DFT results

compound  symmetry  method  hole effective mass (harmonic mean over directions) [mₑ]
Na3V6N11  P4bm  r2SCAN+D3(BJ)  1.628